According to PBEsol on HSE06 geometries, Fe on Ga's site next to interstitial H in wurtzite GaN [P63mc] (charge 0, spin 2, about Cs symmetry, nucleus: Ga with 4 N at 1.92 to 1.96 Å, 3.25 Å from the atom with the most spin, mean of 2 alike) has a quadrupole coupling eQVzz/h of ⁶⁹Ga of -4.58 MHz and a net spin on the atom (in its Voronoi cell) of 0.014 electrons.